Calculated properties

Mg3NiRh2Zn3 (space group P-62m) was studied in r2SCAN meta-GGA (remark: metallic, and in good metals electrons carry most of the heat), where its B/G equals 2.96, its compressional wave velocity equals 4.81 km/s, its speed of sound (transverse waves) equals 2.32 km/s, its Debye-averaged speed of sound equals 2.61 km/s, its Debye temperature θ_D equals 317 K and its theoretical minimum κ_L equals 0.87 W m-1 K-1.
Within r2SCAN meta-GGA, CaAuZn2Ga (space group Imm2) (remark: metallic, and in good metals electrons carry most of the heat) is found to have a B/G of 3.49, a compressional wave velocity of 3.66 km/s, a speed of sound (transverse waves) of 1.67 km/s, a Debye-averaged speed of sound of 1.88 km/s, a Debye temperature θ_D of 208 K and a theoretical minimum κ_L of 0.54 W m-1 K-1.
Within r2SCAN meta-GGA, ZrGaSn (space group Cmcm) (remark: metallic, and in good metals electrons carry most of the heat) is found to have a B/G of 1.54, a compressional wave velocity of 4.92 km/s, a speed of sound (transverse waves) of 2.90 km/s, a Debye-averaged speed of sound of 3.22 km/s, a Debye temperature θ_D of 349 K and a theoretical minimum κ_L of 0.79 W m-1 K-1.
the lithium silver oxide LiAg3O2 (space group Ibam) was studied in r2SCAN meta-GGA, where its B/G equals 3.71, its compressional wave velocity equals 3.89 km/s, its speed of sound (transverse waves) equals 1.73 km/s, its Debye-averaged speed of sound equals 1.95 km/s, its Debye temperature θ_D equals 241 K and its theoretical minimum κ_L equals 0.70 W m-1 K-1.